Calculated properties

O on As's site near the interface of Al2O3 on As-terminated In0.5Ga0.5As(001), 4.4 Å into the In0.5Ga0.5As from interface 1, the upper As-terminated (001) face of In0.5Ga0.5As against Al2O3, at a site bonded to 2 Ga + 2 In by TASK (remark: one site in one model; a metastable level in HSE06; includes a wider rearrangement of the stack; the same calculation in HSE06 missed its lab check) -> energy of the 0/-1 transition level relative to the valence-band edge of In0.5Ga0.5As 0.26 eV